Simulation summary

PBE gives rock-salt CaTe in Fm-3m, cubic a hole mass (harmonic mean over directions) of 0.326 m_e.
revPBE predicts that trigonal B2AlP2Sb in P3m1, trigonal has a hole mass (harmonic mean over directions) of 0.281 m_e.
LDA predicts that Sc2In2GaN5 in Imm2 (remark: doubtful) has a hole mass (harmonic mean over directions) of 0.470 m_e.
LDA gives monoclinic HfPtS4 in P2/m, monoclinic a hole mass (harmonic mean over directions) of 0.592 m_e.
PBE gives monoclinic NaMgGaO3 in C2/c, monoclinic a hole mass (harmonic mean over directions) of 2.616 m_e.
PBE predicts that rock-salt SrO has a hole mass (harmonic mean over directions) of 0.856 m_e.
PBE gives zinc-blende GaN in F-43m (+0.75% uniaxial strain along [001]) a hole mass (harmonic mean over directions) of 0.349 m_e, an energy relative to the unstrained cell of 0.329 meV/atom and a uniaxial stress, positive in tension of 1.256 GPa. When unstrained GaN (zincblende, wurtzite) is measured, the hole mass is 0.6 m_e (300 K).
PBEsol gives Hf3Si3N8 in P-6 a hole mass (harmonic mean over directions) of 3.332 m_e.